- 1 ML H(fcc)/Ru(0001), reaction Hf(NEtMe)4 → C12H31HfN4* + H* (by C-H scission; Hf(NEtMe)4 = tetrakis(ethylmethylamido)hafnium), 1.01 nm² slab cell, gas phase at 10 Pa: transition-state theory on optB88-vdW//r2SCAN+rVV10 (remark: r2SCAN+rVV10 missed its lab check on sticking probabilities; another reaction may be faster; assumes that the H is carried off; crowded by its periodic images) log₁₀ of the net reaction rate per surface site (s⁻¹) at 150 °C, side reactions ignored -1.0, log₁₀ of the net reaction rate per surface site (s⁻¹) at 250 °C, side reactions ignored -0.8, log₁₀ of the net reaction rate per surface site (s⁻¹) at 350 °C, side reactions ignored -1.2, log₁₀ of the net reaction rate per surface site (s⁻¹) at 450 °C, side reactions ignored -1.4
- clean W(110), reaction Hf(MeCp)2Me(OMe) → C14H19HfO* + H* (by C-H scission; Hf(MeCp)2Me(OMe) = methoxo(methyl)bis(methylcyclopentadienyl)hafnium) at a full inhibitor layer of butanethiol (bound by BuSH → C4H9S* + ½ H2; 6.1 per nm²), 1.48 nm² slab cell, gas phase at 10 Pa: transition-state theory on r2SCAN+rVV10 (remark: not checked against measurements; from a constrained structure, not a true saddle; with estimated vibrations) Arrhenius activation energy at 250 °C, relative to the adsorbed state 7.12 eV, log10 of the frequency factor for reaction of the adsorbed molecule in s⁻¹ at 250 °C 10.7, log10 of the forward rate constant from the adsorbed state (s⁻¹) at 250 °C -57.9, log10 of the reaction probability per impingement at T = 250 °C -72.3
- product state of Mo(cht)(CO)3 → Mo(cht)(CO)2* + CO on amorphous Ta2O5 with 4.7 OH per nm², reaction Mo(cht)(CO)2* + H2 → Mo(cht)(CO)(H2)* + CO, 1.27 nm² slab cell, gas phase at 10 Pa: transition-state theory on r2SCAN+rVV10 (remark: not checked against measurements; one patch of a glass that a learned potential made; the ligand could probably leave far faster unaided; the slab has a lower form; with estimated vibrations) log₁₀ of the net reaction rate per surface site (s⁻¹) at 150 °C, side reactions ignored -15.6, log₁₀ of the net reaction rate per surface site (s⁻¹) at 250 °C, side reactions ignored -11.4, log₁₀ of the net reaction rate per surface site (s⁻¹) at 350 °C, side reactions ignored -8.6, log₁₀ of the net reaction rate per surface site (s⁻¹) at 450 °C, side reactions ignored -6.5
- amorphous SiO2 with 4.1 OH/nm², reaction O-H* + GaMe3 → O-GaMe2* + CH4 (GaMe3 = trimethylgallium) at a full inhibitor layer of (dimethylamino)trimethylsilane (bound by SiMe3(NMe2) + H* → SiC3H9* + C2H7N; 2.8 per nm²), less one molecule per cell,, supercell area of 1.45 nm²: ωB97M-V//r2SCAN+rVV10 (remark: not checked against measurements; one patch of a glass that a learned potential made; the slab has a lower form) ETS relative to the separated reactants 0.32 eV, reaction barrier from the adsorbed state 0.99 eV, ΔETS, inhibited minus uninhibited surface, each at its best site 0.53 eV, reaction energy from the separated reactants to the adsorbed products -1.75 eV, overall reaction energy, separated reactants to separated products -1.54 eV
- clean Cu(111), reaction Ru(EtCp)2 → Ru(EtCp)* + EtCp* (Ru(EtCp)2 = bis(ethylcyclopentadienyl)ruthenium) at a full inhibitor layer of 1,2,4-triazole (bound by triazole → C2H2N3* + ½ H2; 5.4 per nm²), less one molecule per cell,, supercell area of 1.48 nm²: optB88-vdW//r2SCAN+rVV10 (remark: not checked against measurements; a product has no bond to the surface, and might desorb; the inhibitors move aside, over an unknown barrier) reaction energy from the separated reactants to the adsorbed products 1.00 eV
- amorphous Al2O3 with 7.2 OH per nm², reaction O-H* + MoO2Cl2 → O-MoO2Cl* + HCl at a full inhibitor layer of butylsilane (bound by SiH3(nBu) + H* → SiC4H11* + H2; 2.7 per nm²), less one molecule per cell,, 1.11 nm² cell, gas at 10 Pa: transition-state theory on HSE06-D3(BJ)//r2SCAN+rVV10 (remark: not checked against measurements; a higher saddle may lie on the way; an unconfirmed saddle; one patch of a glass that a learned potential made; the separated products may be too high; the slab has a lower form; with estimated vibrations) log₁₀ of the net reaction rate per surface site (s⁻¹) at 250 °C, side reactions ignored 3.2, log₁₀ of the net reaction rate per surface site (s⁻¹) at 400 °C, side reactions ignored 2.2, log₁₀ of the net reaction rate per surface site (s⁻¹) at 550 °C, side reactions ignored 1.7
- clean TiN(100) surface, RuO4 adsorbed on a full inhibitor layer of octylphosphonic acid (bound by OctPO3H2 → PC8H18O3* + ½ H2; 5.0 per nm²), less one molecule per cell,, supercell area of 1.78 nm²: optB88-vdW//r2SCAN+rVV10 (remark: not checked against measurements; its electronic state is in doubt) adsorption energy for molecular (undissociated) adsorption, negative if favourable -4.45 eV
- clean Mo(110), reaction [C4H9S]* + AlCl3 → Cl* + [C4H9S]AlCl2 at a full inhibitor layer of butanethiol (bound by BuSH → C4H9S* + ½ H2; 5.9 per nm²), 1.54 nm² slab cell, gas phase at 10 Pa: transition-state theory on optB88-vdW//r2SCAN+rVV10 (remark: not checked against measurements; from a constrained structure, not a true saddle; the products lie above the transition state; the top may be a constrained point on the way into the layer; with estimated vibrations) Arrhenius activation energy at 250 °C, relative to the adsorbed state 2.31 eV, log10 of the forward rate constant from the adsorbed state (s⁻¹) at 250 °C -9.6, log10 of the reaction probability per impingement at T = 250 °C -21.5